Computed values

| Compound | Space group | System | Method | Calculated largest gap near E_F [eV] | Calculated E_LUMO − E_HOMO [eV] | Total spin magnetic moment of the cell [μB] | Maximum local spin moment [μB] | measured |
|---|---|---|---|---|---|---|---|---|
| platinum monosulfide (PtS) | P4_2/m | substitutional Co impurity at the Pt site (site 3 of 3), 12.5% Co | DD-r²SCANH | 0.578 | 0.578 | 1 | 1.161 | PtS (tetragonal, B17, P42/mmc): band gap 0.64 eV (polycrystal, thermal gap, p-type) |